Calculated properties

| Compound | Symmetry | Method | CIELAB lightness | a* coordinate in CIELAB color space | b* (CIELAB color) | C*_ab |
|---|---|---|---|---|---|---|
| Y4AgAu2 | R-3m | DFT (r2SCAN) | 72 | 5 | 17 | 18 |
| Ba2Au6InGe | C2/m | DFT (r2SCAN) | 81 | 1 | 2 | 2 |